Calculated properties

formula & space group & method & remark & net moment [μB per atom] \\
\hline
Sc$_{2}$CuAl & Fm$\bar{3}$m, #225 & DFT (r2SCAN) & - & 0.00 \\
K$_{6}$CdTe$_{4}$ & P6$_{3}$mc, #186 & DFT (r2SCAN) & - & 0.00 \\
CsAuI$_{2}$ & Pnma, #62 & r²SCAN+rVV10 & - & 0.00 \\
TeSe & P3$_{1}$21, #152 & optB86b-vdW & - & 0.00 \\
BaP$_{2}$ & P2$_{1}$/c, #14 & r²SCAN+rVV10 & - & 0.00 \\
Ca2Pd3Al & R-3m & DFT (r2SCAN) & - & 0.00 \\
L12 TmAl$_{3}$ & - & DFT (r2SCAN) & 4f moments left out & 0.00 \\
Cd(OH)Br (cadmium hydroxide bromide) & R3m, #160 & r²SCAN+rVV10 & - & 0.00 \\
AgLuS$_{2}$ & P$\bar{3}$m1, #164 & DFT (r2SCAN) & - & 0.00 \\
UOF$_{4}$ (uranium tetrafluoride oxide) & I4/m, #87 & r²SCAN+D4 & - & 0.00 \\
NaIn$_{2}$Sn & P4/mmm, #123 & DFT (PBE) & - & 0.00 \\
KPtTl & Pnma, #62 & DFT (r2SCAN) & - & 0.00 \\
Na$_{3}$VO$_{4}$ (trisodium orthovanadate) & C2, #5 & DFT (r2SCAN) & - & 0.00 \\
TlSnS & P-3m1 & r²SCAN+rVV10 & - & 0.00 \\
NaAlO$_{2}$ (sodium aluminum dioxide) & Fd$\bar{3}$m, #227 & DFT (r2SCAN) & - & 0.00 \\
NaMn$_{2}$SbSe & I4mm, #107 & r²SCAN+rVV10 & - & 0.00 \\